Simulation summary

compound; case; theory; net Bader charge of the chlorine atom in the ground state [e]; Q_Bader of Cl (final state, incl. core-hole charge) [e]; change in adsorbate Bader electron population from the ground state to the core-hole state (overestimates electron transfer); initial-state ΔBE(Cl 2p3/2) range across like atoms (max − min) [eV]
(101) facet of SiO2 in the α-cristobalite phase capped with 4.9 OCH3 per nm²; "Cl atom (bonded to Hf; one of 4 alike) of intact adsorbed HfCl4, coverage 0.61 per nm²"; r2SCAN on r2SCAN+rVV10 geometries; -0.64; 0.06; 0.11; 0.52